The etch step (*Si)SiF3 + H2O(g) → *SiH + SiF3(OH)(g) (H2O breaking the last Si-Si back bond; once the site has reacted with 2 HF) on (110)-oriented silicon in which every top surface atom carries one H atom (in-plane cell area of 1.25 nm²) was studied in HSE06-D3(BJ)//r2SCAN+rVV10 with a CCSD(T) cluster correction (remark: not checked against measurements), where its binding energy of the reactant to the surface (negative if bound) equals -0.15 eV. The etch step *Al + *OH + HF(g) → *Al-F + H2O(g) (HF turning OH into H2O; once the site has reacted with 1 HF) on bare α-Al2O3(0001) (1.37 nm² cell) was studied in r2SCAN+rVV10 (remark: not checked against measurements), where its initial-state adsorption energy E$_{ads}$ (negative values indicate binding) equals -0.74 eV and its reaction energy from the separated reactants to the separated products, at the best site found equals -0.18 eV. Within rev-vdW-DF2//r2SCAN+rVV10, the etch step PF3(g) → F (on 1 Ti) + PF2 (on 1 O and 1 Ti) (PF3 breaking its P-F bond) on pristine (101) facet of anatase TiO$_{2}$ (in-plane cell area of 1.16 nm²) (remark: not checked against measurements) is found to have a binding energy of the reactant to the surface (negative if bound) of -0.40 eV and a product energy relative to the separated reactants of -0.99 eV. Within rev-vdW-DF2//r2SCAN+rVV10, the ligand transfer O* + TiF4 → O-TiF3* + F*, which hands F to a top In atom (originally bonded to 5 O) on bare bixbyite In2O3(111) (1.78 nm² cell) (remark: not checked against measurements) is found to have an initial-state adsorption energy E$_{ads}$ (negative values indicate binding) of -1.40 eV.